Calculated properties

r2SCAN+rVV10 predicts that the etch step *RuCl3 + *Cl → RuCl4(g) (the Ru is an adatom, and takes Cl from the terrace) on Ru(10-10) + 6.5 Cl nm⁻² (terrace) (surface unit cell of 0.92 nm²) (remark: its electronic state is in doubt; r2SCAN+rVV10's magnetism here may be an artefact) has a ruthenium-chlorine distance in the transition-state geometry, for the bond that forms of 2.48 Å, a Ru-Cl distance at the transition state, a bond that the reaction breaks, shorter of two of 2.69 Å, a r‡(Ru-Cl), longer of two cleaved bonds of 3.69 Å and a lower bound on the barrier's imaginary frequency along the reaction coordinate at the transition state of 56 cm^-1.